DFT results

Calculations on BaCa2Sr2Te5 (space group C2/m) with B1WC (remark: doubtful: it includes the strain energy of another functional's geometry) yield an energy of mixing from BaCa4Te5 and BaSr4Te5 in the C2/m structure of 6.412 meV/atom.